Task: estimate the B2GP-PLYP-D3(BJ)//ωB97X-D3(BJ) result for the gas-phase ion-pair formation e⁻ + In(NHMe) → In⁺ + NHMe⁻ + e⁻ (remark: not checked against measurements).
Answer: thermochemical threshold energy at 0 K 8.12 eV

Q: What does ωB97M-V//ωB97X-D3(BJ) give for the gas-phase dissociative ionization e⁻ + BMe2(PH3) → BMe(PH3) + CH3⁺ + 2 e⁻ (remark: not checked against measurements; a ground state's spin is unsure)?
A: The thermochemical threshold energy at 0 K is 13.72 eV.